First-principles data

crystal  system  theory  remark  QCC C_Q for Zn-67 [MHz]
amorphous InGaZnO4  Zn atom (bonded to 4 O at 1.89 to 2.01 Å) (the lower in coupling of 2 such), defect-free, quenched sample 6  r2SCAN with semicore states  such values missed their lab check; a learned potential made the glass  -21.1